Na₂W₄O₁₃ (C2) | r2SCAN (remark: without LO-TO splitting) | maximum zone-center phonon frequency (no LO-TO splitting) 969 cm^-1
NbFeAs (F4̄3m) | HSE06 | calculated direct band gap 2.27 eV
SrGaGeH (P3m1) | r2SCAN with spin-orbit coupling | proportion of conduction band edge spin polarization along one axis, r2SCAN meta-GGA 50 % | valley splitting at the valence band maximum (r2SCAN) 0.000 meV
HoBi2O4I (P4/mmm) | a symmetry test for polarity (on r2SCAN's structure) | intrinsic ferroelectric switching field E_sw 0.0 MV/cm